First-principles data

We ran r2SCAN-D4//ωB97X-D3(BJ) on the reactant adduct in the vapor-phase ligand-exchange step ReF6 + TiCl4 → ReClF5 + TiCl3F (doublet spin state) (remark: not checked against measurements; strong spin-orbit coupling is left out) and found that its 298 K enthalpy referenced to the isolated reactants is -8.1 kJ/mol.

When TiSi2 (space group Cmcm, No. 63) (C49, axes ordered a < c < b, [001] uniaxial tension, transverse and shear stresses relaxed) is calculated with RPBE (remark: not checked against measurements; in r2SCAN an instability sets in before the peak), the nominal tensile strain at the stress maximum is 20 %.